Sb on Si's site next to interstitial C in diamond cubic Si in Fd-3m (charge -1) was studied in DFT (r2SCAN) (remark: such values missed their lab check; one k-point can split like atoms by about 0.3 eV; the frozen core may make Si's shifts 10 to 20% too large), where its initial-state Si 2p BE shift vs. pristine bulk (one atom, 1.4 Å from defect center) equals -0.15 eV, its initial-state Si 2p BE shift vs. pristine bulk (one atom, 1.6 Å from defect center) equals -0.79 eV, its Si 2p binding-energy shift from the defect-free crystal in the initial-state approximation (average of 2 atoms 3.1 Å from the defect center) equals -0.40 eV, its initial-state Si 2p BE shift vs. pristine bulk (one atom, 3.3 Å from defect center) equals -0.56 eV, its initial-state Si 2p BE shift vs. pristine bulk (one atom, 3.4 Å from defect center) equals -0.56 eV and its silicon 2p initial-state core-level shift (CLS) in binding energy with respect to the pristine crystal, for the one atom with the lower value among 2 inequivalent types 3.6 Å from the center of the defect equals -0.39 eV.